Computed values

Calculations on ilmenite-type nickel titanate with r²SCAN+D4 (remark: with HSE06's ε∞) yield a top Γ-point phonon frequency ν_max with the long-range dipole-dipole (LO-TO) correction of 804 cm-1.

Calculations on orthorhombic neodymium gallate with HSE06+D3 yield a top Γ-point phonon frequency ν_max with the long-range dipole-dipole (LO-TO) correction of 730 cm-1.

With PBE+D3, we obtain for cubic silicon pyrophosphate (Pa-3) a top Γ-point phonon frequency ν_max with the long-range dipole-dipole (LO-TO) correction of 1319 cm-1.

Calculations on Ba2CuTeO6 (C2/m) with revPBE (remark: it relaxed far from the starting structure) yield a top Γ-point phonon frequency ν_max with the long-range dipole-dipole (LO-TO) correction of 637 cm-1.

Calculations on orthorhombic palladium diselenide with PBE0 yield a top Γ-point phonon frequency ν_max with the long-range dipole-dipole (LO-TO) correction of 286 cm-1.

With vdW-DF-cx, we obtain for CoTiO3 (R-3) (remark: the same as without the splitting, since it is a metal in vdW-DF-cx) a top Γ-point phonon frequency ν_max with the long-range dipole-dipole (LO-TO) correction of 649 cm-1.

With DFT (PBEsol), we obtain for 2H-tin disulfide (P-3m1) a top Γ-point phonon frequency ν_max with the long-range dipole-dipole (LO-TO) correction of 351 cm-1.

Calculations on Ti2InC (P63/mmc) with optB86b-vdW (remark: the same as without the splitting, since it is a metal in optB86b-vdW) yield a top Γ-point phonon frequency ν_max with the long-range dipole-dipole (LO-TO) correction of 637 cm-1.